Calculations on Li2LaPd2 in I4/mmm with r2SCAN yield a room-temperature resistivity of 16.1 μΩ cm.
Calculations on hexagonal V₃MoP₄ in No. 187 with PBEsol yield a room-temperature resistivity of 24.4 μΩ cm.
With r2SCAN, we obtain for cubic ScPdSn in No. 216 a room-temperature resistivity of 31.2 μΩ cm.
With r2SCAN, we obtain for tetragonal YCdGe in No. 139 a room-temperature resistivity of 18.0 μΩ cm.
With PBEsol, we obtain for hexagonal WNiP₂ in No. 194 a room-temperature resistivity of 21.3 μΩ cm.
Calculations on Ti4ON3 in Pm-3m with PBEsol yield a room-temperature resistivity of 23.0 μΩ cm.
Calculations on hexagonal CaCu₂Si in No. 194 with r2SCAN yield a room-temperature resistivity of 12.1 μΩ cm.
Calculations on cubic LiIrIn₂ in No. 225 with r2SCAN yield a room-temperature resistivity of 9.2 μΩ cm.
Calculations on tetragonal CaRhN in No. 131 with r2SCAN yield a room-temperature resistivity of 11.6 μΩ cm.
Calculations on Pd4CuInSi in P4/mmm with PBEsol yield a room-temperature resistivity of 8.1 μΩ cm.
Calculations on tetragonal YbPb in No. 123 with PBEsol yield a room-temperature resistivity of 13.4 μΩ cm.
With r2SCAN, we obtain for tetragonal LuPd₂Pt in No. 123 a room-temperature resistivity of 9.3 μΩ cm.
With PBEsol, we obtain for hexagonal Mo₂N (dimolybdenum nitride) in No. 194 a room-temperature resistivity of 27.3 μΩ cm.
With PBEsol, we obtain for hexagonal Ti₃SnB₄ in No. 187 a room-temperature resistivity of 12.5 μΩ cm.
Calculations on CsCl-type LaIn with r2SCAN yield a room-temperature resistivity of 45.9 μΩ cm.
With r2SCAN, we obtain for tetragonal Zr₂TcIn in No. 123 a room-temperature resistivity of 32.6 μΩ cm.